Within r2SCAN, a (010)-oriented surface of CrIr5 in Cmmm (slab thickness = 5.7 Å) is found to have a DOS within ~0.2 eV of EF of 1.006 states/eV per atom, a spin polarization near the Fermi level of 23.27 % and a maximum local spin moment of 2.178 μ_B.
Within MACE-MPA-0 (machine-learned potential), a substitutional vanadium impurity at the zinc site (site 1 of 3) in Cd3HgZn3Te7 in R3m (site fraction 1/9) (remark: doubtful) is found to have a substitutional energy of 1.46 eV.
IrCo7Ni2 in C2/m was studied in PBEsol+DMFT, where its largest long-lived d-shell local moment in the paramagnetic state equals 0.805 μ_B, its largest unscreened (instantaneous) d-shell local moment equals 1.631 μ_B and its quasiparticle mass enhancement factor m*/mb equals 2.105.
Within r2SCAN, a 2D slab of NbSnS4 in C2/m (2-layer stack) is found to have a work function φ of 5.76 eV.
Within GW (G₀W₀@r2SCAN), MgSeO4 in I-4 is found to have a theoretical largest energy gap near the Fermi level of 8.200 eV and a theoretical HOMO-LUMO energy gap ΔEHL of 8.200 eV.
Within SCAN, a (010)-oriented surface of Mg2MnGaN4 in Pmn21 (slab thickness = 11.4 Å) is found to have a magnetization M of 0.25 μ_B/atom.
Within vdW-DF3-opt2, Ba2SrMg2As4 in C2/m (remark: doubtful: it includes the strain energy of another functional's geometry) is found to have a ΔHf of -1.05 eV per atom.
Within PBEsol+DMFT, V substituting for Ge in GeSb2Te4 in R3m (1 in 4) is found to have a largest long-lived d-shell local moment in the paramagnetic state of 3.179 μ_B and a largest unscreened (instantaneous) d-shell local moment of 3.352 μ_B.
A substitutional vanadium impurity at the aluminum site (11-fold site) in Cu2Al3 in P-3m1 (site fraction 1/18) was studied in HSE06 (remark: doubtful), where its substitutional energy equals 0.03 eV.
Ta2MoPd in P4/mmm was studied in LDA, where its theoretical bandgap energy equals 0.00 eV.
Within HSE06, a (100)-oriented surface of EuAu2Ge2 in I4/mmm (slab thickness = 6.6 Å) is found to have a DOS within ~0.2 eV of EF of 0.468 states/eV per atom, a spin polarization near the Fermi level of -20.49 % and a maximum local spin moment of 7.003 μ_B.
A substitutional chlorine impurity at the sulfur site (5-fold site) in Ba2SiO2S2 in P21/m (site fraction 1/8) was studied in MN15-L, where its cell spin magnetic moment equals 1 μ_B and its maximum local spin moment equals 0.236 μ_B.
Within r2SCAN+SOC, Nb3Au2 in I4/mmm (remark: doubtful: it includes the strain energy of another functional's geometry) is found to have a ΔHf of -0.22 eV per atom.
Within LAK, LiMg2Ni3H9 in P-3m1 is found to have a DOS within ~0.4 eV of EF of 0.134 states/eV per atom.
ordered Al0.5Ga1.5GeO5 in Cm was studied in LDA (remark: doubtful: it includes the strain energy of another functional's geometry), where its ΔHf equals -2.23 eV per atom.
YMn7O12 in Im-3 was studied in PBEsol+DMFT (remark: not the ground state), where its largest long-lived d-shell local moment in the paramagnetic state equals 3.961 μ_B and its largest unscreened (instantaneous) d-shell local moment equals 4.039 μ_B.
A substitutional bismuth impurity at the germanium site (next to 3 Hf and 6 Ru) in HfRuGe in Cc (site fraction 1/12) was studied in BEEF-vdW (remark: doubtful: it includes the strain energy of another functional's geometry), where its substitutional energy equals 2.37 eV.
Within HSE06+D3(BJ), Sc substituting for Hf in HfTe2 in P63mc (1 in 8) is found to have a substitutional energy of -0.70 eV.
Within PET-OMat-S (machine-learned potential), a substitutional antimony impurity at the platinum site (site 1 of 2) in Pt3Al in I4/mcm (site fraction 1/24) is found to have a substitutional energy of 0.61 eV.
Within HSE06, a (010)-oriented surface of InBiS2 in P21/m (slab thickness = 11.1 Å) is found to have an ionization potential of 5.43 eV.
Within HSE06, a (100) film of Rb2NaMnF6 (about 12 Å thick) is found to have a theoretical bandgap energy of 3.54 eV.
Within HSE06, the (110) surface of V2WRh in P4/mmm (8.6 Å film) (remark: doubtful: it includes the strain energy of another functional's geometry) is found to have a surface formation energy of 2.68 J/m².
S substituting for O (site 3 of 3) in KFeTi2O6 in C2/c (1 in 24) was studied in r2SCAN (remark: not the ground state), where its substitutional energy equals 2.92 eV.
Within HSE03, a (11-20)-oriented surface of TiV2C2 in R-3m (slab thickness = 10.3 Å) is found to have a DOS within ~0.2 eV of EF of 0.393 states/eV per atom.